{"formula": "magnesium diffusing through bulk ruthenium", "xc": "RPBE", "remark": "the same calculation in r2SCAN missed its lab check", "activation energy including any defect formation [eV]": 4.54}
{"formula": "Co diffusion along the coherent interface of Cu(111) with two sheets of h-BN", "case": "commensurate 1:1 interface supercell, rotated 0°, BN strained 0.7%/0.7%", "xc": "RPBE+D4", "remark": "the same calculation in r2SCAN missed its lab check; an idealized interface; its electronic state is unsure; its dispersion energy is unsure", "activation energy including any defect formation (along [-101]) [eV]": 1.68, "activation energy including any defect formation (along [1-21]) [eV]": 1.68, "activation energy in the easiest direction minus the bulk's [eV]": -1.05, "activation energy in the easiest direction minus the bulk's, plus the segregation energy [eV]": -1.06}
{"formula": "Mg diffusion along the coincident-site Mo(110)/TiN(111) heterointerface (Ti-terminated TiN)", "case": "commensurate 14:13 interface supercell, rotated 0.8°, TiN strained 0.2%/-2.7%", "xc": "PBEsol", "remark": "the same calculation in r2SCAN missed its lab check; an idealized interface", "activation energy including any defect formation (along [-111]) [eV]": 4.05, "activation energy including any defect formation (along [1-12]) [eV]": 4.05, "activation energy in the easiest direction minus the bulk's [eV]": -0.10, "activation energy in the easiest direction minus the bulk's, plus the segregation energy [eV]": -0.11}
{"formula": "W diffusion along the Σ3 (110) twist grain boundary in bcc Mo", "xc": "r²SCAN", "remark": "this method missed its lab check", "activation energy including any defect formation (along [1-12]) [eV]": 4.13, "activation energy including any defect formation (along [1-1-1]) [eV]": 3.91, "activation energy in the easiest direction minus the bulk's [eV]": -0.80, "activation energy in the easiest direction minus the bulk's, plus the segregation energy [eV]": -0.79}